Computed values

At the r2SCAN meta-GGA level, O6 Sb1 Sr2 Zn1 in No. 14 shows a density of states at the Fermi level of 0.53 per eV per atom.
According to r2SCAN meta-GGA, Ag1 Au1 In2 O4 in No. 187 has a ⟨V_Bader⟩(Ag) of 21.5 Å3, a ⟨V_Bader⟩(Au) of 22.5 Å3, a ⟨V_Bader⟩(In) of 11.7 Å3 and a ⟨V_Bader⟩(O) of 12.6 Å3.
At the r2SCAN meta-GGA level, Cr5Ir in P4/mmm shows a Cr–Cr nearest-neighbor distance of 2.53 Å and a nearest-neighbour bond length d(Cr–Ir) of 2.64 Å.
According to r2SCAN meta-GGA, Co1 Sn6 Yb3 in No. 63 has a Bader partial charge averaged over Yb sites of 1.33 e, a Bader partial charge averaged over Co sites of -0.63 e and a Bader partial charge averaged over Sn sites of -0.56 e.
According to r2SCAN+U shifted to the HSE06 gap, Fe3 Mn1 O16 P4 in No. 6 has a long-wavelength refractive index of 1.85, an optical permittivity ε_opt of 3.43, a n at 589 nm of 1.91, a long-wavelength birefringence of 0.077, a birefringence value (Δn) at λ = 589 nm of 0.094 and an Abbe number of 16.
According to r2SCAN meta-GGA, Co3 Ga4 Ni1 in No. 123 has a d(log moment)/d(log volume) of 2.28 and a bulk modulus of elasticity of 178 GPa.
At the r2SCAN+U level, K3Fe(PO4)2 in P-3m1 shows an enthalpy of formation of -2.4 eV atom⁻¹.
According to r2SCAN meta-GGA, Cu2 Mg8 Ru1 in No. 71 has a spectral width of the indefinite-permittivity range of 0.00 eV and an average interband contribution to Im(ε) in the 800–2500 nm range of 44.
According to r2SCAN meta-GGA, Ca1 Ni1 Sb1 in No. 62 has an average interband contribution to Im(ε) in the 800–2500 nm range of 13.
At the r2SCAN meta-GGA level, Co3 La1 P2 in No. 12 shows a cell volume per atom of 14 Å³/atom.
According to r2SCAN+rVV10, In1 Sb2 Sn1 in No. 166 has an In 5s electron count per atom (filled states) of 1.3, an In 5s-band center vs. E_F (occupied states) of -5.17 eV, an In 5p electron count per atom (filled states) of 1.8, a Sn 5s electron count per atom (filled states) of 1.6, a Sn 5s-band center vs. E_F (occupied states) of -6.88 eV and a Sn 5p electron count per atom (filled states) of 2.3.
According to r2SCAN+rVV10, Be1 Cs1 Sc1 Se3 in No. 63 has a V_zz(Cs) of 8.08 ×10²¹ V/m², an asymmetry parameter of the electric field gradient at Cs of 0.83, an absolute value of eQV_zz/h at the cesium nucleus of 0.671 MHz, a highest Cs NQR frequency of 0.133 MHz, a V_zz(Be) of -0.27 ×10²¹ V/m² and an asymmetry parameter of the electric field gradient at Be of 0.54.